Computed values

Compound & Symmetry & Case & Functional & Remark & Result & experimental value \\
\hline
Ga4O12Ti3 & C2/m & - & r²SCAN & - & D_calc 4.93 g/cm3; formation energy with respect to competing phases 9 meV/atom; cohesion energy 5.80 eV per atom & - \\
Th6In2O & Fm-3m & - & r²SCAN & - & volume 28 Å^3/atom & - \\
Fm-3m NaH(100)/P2_1/c ZrO2(11-1) & - & - & r²SCAN+rVV10 with HSE06 band edges & - & valence-band offset (NaH minus ZrO2) 0.616 eV; conduction-band offset (NaH minus ZrO2) 0.310 eV & - \\
F-43m ZnTe(111)A/P-3m1 Ge2Sb2Te5(0001), lattice match 2 & - & - & r²SCAN+rVV10 with HSE06 band edges & - & valence-band offset (ZnTe minus Ge2Sb2Te5) 0.180 eV; conduction-band offset (ZnTe minus Ge2Sb2Te5) 1.88 eV & - \\
Fm-3m Au(110) on Fd-3m ZnGa2O4(110), fit 3 & - & - & r²SCAN+rVV10 with HSE06 band edges & this method failed a lab check: a barrier's change between two metals on one substrate & Schottky barrier Φn 1.40 eV; Schottky barrier Φp 3.02 eV & - \\
Fm-3m CdF2(111) with a P6/mmm TaB2(10-12) overlayer, lattice match 3 & - & - & r²SCAN+rVV10 & - & minimum atom–atom distance between film and substrate 2.06 Å; interface dipole potential step ΔV -0.203 eV & - \\
Fd-3m Bi2Ru2O7(110) with an Im-3m K(110) overlayer, lattice match 2 & - & - & r²SCAN+rVV10 & - & work of separation (WoS) 1.73 J m⁻²; minimum atom–atom distance between film and substrate 2.53 Å; work function of K minus that of Bi2Ru2O7 -2.05 eV & - \\
Fm-3m ThN(100) with a P6_3mc MoN(10-10) overlayer & - & - & r²SCAN+rVV10 & - & work of separation (WoS) 2.80 J m⁻²; minimum atom–atom distance between film and substrate 2.39 Å; work function of MoN minus that of ThN 2.02 eV & - \\
Fm-3m SrF2(111) with a Pm-3m FeCo(110) overlayer, lattice match 2 & - & - & r²SCAN+rVV10 & - & minimum atom–atom distance between film and substrate 2.13 Å; interface dipole potential step ΔV 1.50 eV & - \\
Cu alloyed with Sb (T = 550 K) & - & - & r²SCAN & - & GB segregation free energy -0.722 eV; strongest segregation energy -1.09 eV; lattice volume expansion per solute atom 11.6 Å3 & - \\
R-3 BaSnF6(11-20) with a Cmcm SrSn(111) overlayer & - & - & r²SCAN+rVV10 & - & minimum atom–atom distance between film and substrate 2.43 Å; interface dipole potential step ΔV -0.114 eV & - \\
P4/nmm SnO(001) with an Amm2 SrNb6O16(010) overlayer & - & - & r²SCAN+rVV10 & - & work of separation (WoS) 0.485 J m⁻²; minimum atom–atom distance between film and substrate 2.17 Å; interface dipole potential step ΔV 1.24 eV & - \\
PbTiO3/CaGe0.5Sn0.5O3 interface on a (001) NaSbO3 substrate & - & - & a dielectric-dependent hybrid with spin–orbit coupling & - & valence-band offset (PbTiO3 minus CaGe0.5Sn0.5O3) 1.96 eV; calculated band gap of PbTiO3 2.22 eV; calculated band gap of CaGe0.5Sn0.5O3 4.94 eV & - \\
Fm-3m BaF2(111)/Fm-3m PbSe(100), lattice match 4 & - & - & r²SCAN+rVV10 with HSE06 band edges & - & valence-band offset (BaF2 minus PbSe) -4.97 eV; conduction-band offset (BaF2 minus PbSe) 3.55 eV & - \\
F-43m GaSb(110) on Immm CsS(101) & - & - & r²SCAN+rVV10 & - & work of separation (WoS) 0.447 J m⁻²; minimum atom–atom distance between film and substrate 2.35 Å; interface dipole potential step ΔV 2.37 eV & - \\
I4/mmm Ca4P2O(110) with a R-3m KLaO2(0001) overlayer & - & - & r²SCAN+rVV10 & - & work of separation (WoS) 0.947 J m⁻²; minimum atom–atom distance between film and substrate 2.34 Å; interface dipole potential step ΔV -2.72 eV & - \\
P42/mnm SnO2(100) on I-42d CuInSe2(110) & - & - & r²SCAN+rVV10 with HSE06 band edges & - & valence-band offset (SnO2 minus CuInSe2) -2.37 eV; conduction-band offset (SnO2 minus CuInSe2) -0.255 eV & the interface of SnO2 with CuInSe2: valence band offset = 2.6 eV (in size, core-level XPS) \\
Fd-3m CoCr2O4(110) with a Fm-3m SrF2(110) overlayer & - & - & r²SCAN+rVV10 & - & work of separation (WoS) 1.10 J m⁻²; minimum atom–atom distance between film and substrate 1.98 Å; interface dipole potential step ΔV -1.64 eV & - \\
Fm-3m Li2S(110) on C2 BaTi2O5(10-1) & - & - & r²SCAN+rVV10 & - & work of separation (WoS) 1.09 J m⁻²; minimum atom–atom distance between film and substrate 1.89 Å; interface dipole potential step ΔV -0.0250 eV & - \\
ReSiZr & P-62m & partner: Zn(0001) & PBEsol & - & Wad on Zn(0001) (PBEsol) 3.16 J m⁻²; Wad/W_coh with Zn(0001) (PBEsol) 3.27 & - \\
P61 In2Se3(10-10) on P4mm BaTiO3(110) & - & - & r²SCAN+rVV10 & - & work of separation (WoS) 0.810 J m⁻²; minimum atom–atom distance between film and substrate 2.10 Å; interface dipole potential step ΔV 1.31 eV & - \\
monolayer GaS/TaSe2 interface & - & - & r²SCAN+rVV10 & - & work of separation without relaxation 0.251 J m⁻²; height of the monolayer above the substrate surface 3.40 Å; contact work function 5.61 eV; shift of the vacuum level caused by the 2D overlayer -0.179 eV & - \\
Fm-3m ZrB12(100) with a Fm-3m Ir(100) overlayer, lattice match 2 & - & - & r²SCAN+rVV10 & - & work of separation (WoS) 5.25 J m⁻²; minimum atom–atom distance between film and substrate 2.26 Å; work function of Ir minus that of ZrB12 1.53 eV & - \\
monolayer MoTe2/Ti2CCl2 interface & - & - & r²SCAN+rVV10 & - & work of separation without relaxation 0.272 J m⁻²; height of the monolayer above the substrate surface 3.62 Å; contact work function 4.48 eV; shift of the vacuum level caused by the 2D overlayer 0.0752 eV & - \\